- cubic BAs [F-43m], Mo on B's site, neutral, 1 unpaired electron: hybrid DFT (HSE06) (remark: rough, as its electronic state depends on the k-points) on-site force constant of Mo (softest direction) 23.1 eV/Å², on-site force constant of Mo (intermediate direction) 23.9 eV/Å², on-site force constant of Mo (stiffest direction) 24.0 eV/Å²